U₂Sn₅Bi (Pmmm) | r2SCAN meta-GGA | net magnetic moment μ: 0.0 μB per atom
AcP (Fm3̄m) | r2SCAN+rVV10 | net magnetic moment μ: 0.0 μB per atom
LiRu₂Al₃ (P4/mmm) | r2SCAN+rVV10 | net magnetic moment μ: 0.0 μB per atom
Li2Zn2(CO3)3 (C2) | r2SCAN meta-GGA | net magnetic moment μ: 0.0 μB per atom
RbCuCl₂ (I4/mcm) | r2SCAN+rVV10 | net magnetic moment μ: 0.0 μB per atom
BiNiSe (P2₁3) | r2SCAN+rVV10 | net magnetic moment μ: 0.0 μB per atom
Rb₆Ba₃P₄S₁₆ (I4̄c2) | r2SCAN+rVV10 | net magnetic moment μ: 0.0 μB per atom
Ag10CdSb (C2/m) | r2SCAN meta-GGA | net magnetic moment μ: 0.0 μB per atom
Y₂Te₂S (Immm) | r2SCAN+rVV10 | net magnetic moment μ: 0.0 μB per atom
ZrGeP (P4/nmm) | r2SCAN meta-GGA | net magnetic moment μ: 0.0 μB per atom
LaNiZnGe₂ (I4mm) | r2SCAN meta-GGA | net magnetic moment μ: 0.0 μB per atom
BiRhTe (Pc) | r2SCAN+rVV10 | net magnetic moment μ: 0.0 μB per atom
rutile-type RhO₂ | r2SCAN meta-GGA | net magnetic moment μ: 0.2 μB per atom
ordered Ga₀.₅Al₁.₅O₃ (Pna2₁) | r2SCAN meta-GGA | net magnetic moment μ: 0.0 μB per atom
1T-VCl2 (P-3m1) | r2SCAN+rVV10 | net magnetic moment μ: 0.0 μB per atom
Sr₃Be₄N₄Te (P4/nbm) | r2SCAN meta-GGA | net magnetic moment μ: 0.0 μB per atom